With PET-OMAD-S+D3(BJ) (machine-learned potential), we obtain for NOBrF4 (I4cm) (at 3 GPa) (remark: without LO-TO splitting) a highest Γ-point phonon frequency of 2240 cm-1. With EAM (force field), we obtain for Pd2Ta3 (I4/mmm) (-2% equibiaxial strain in (001)) (remark: without LO-TO splitting) a highest Γ-point phonon frequency of 168 cm-1.